Si(100)(2×1)-F, one F atop each dimer atom, etch step (*Ge)2(*GeF)SiF + F(g) → (*Ge)(*GeF)SiF2 + *Ge• (F• breaking the Si-Ge back bond, from the Si side; Ge in place of three of the site's Si neighbours), surface area of 1.18 nm² per cell
functional: r2SCAN+rVV10
remark: its electronic state is in doubt
length of the Si–F bond formed in the reaction, in the product geometry: 1.59 Å